Computed values

Crystal  Space group  Functional  Result
LiSrMnCl6  C2  r²SCAN+U+rVV10  net moment 0.44 μB per atom
Y2Ir6B  Fm-3m  r2SCAN  energy of formation -0.71 eV per atom
PbMnF$_{4}$  #15  r²SCAN+U  mean Bader basin volume (Pb) 21.0 Å³; mean Bader basin volume (Mn) 10.2 Å³; mean Bader basin volume (F) 14.1 Å³
CrCoAlB$_{2}$  #38  r2SCAN  mean Bader basin volume (Cr) 10.7 Å³; mean Bader basin volume (Co) 11.3 Å³; mean Bader basin volume (Al) 6.8 Å³; mean Bader basin volume (B) 8.7 Å³
Nb$_{2}$CrRu  #225  r2SCAN  shear modulus 95.4 GPa; Young's modulus 252 GPa; Poisson ratio 0.32; density 9.23 g/cm³; hydrostatic bulk modulus 238 GPa; universal anisotropy index 0.86
Mo$_{9}$Ni$_{7}$P$_{6}$  #2  r2SCAN  mean Bader charge (Mo) 0.71 e; mean Bader charge (Ni) -0.12 e; mean Bader charge (P) -0.92 e
Fe$_{3}$ZnGe  #166  r2SCAN  nearest neighbours (Fe–Ge) 2.49 Å; nearest neighbours (Fe–Zn) 2.54 Å
marokite (CaMn$_{2}$O$_{4}$)  -  r²SCAN+U  elastic constant (C44) 97.2 GPa; elastic constant (C55) 65.0 GPa; elastic constant (C66) 71.3 GPa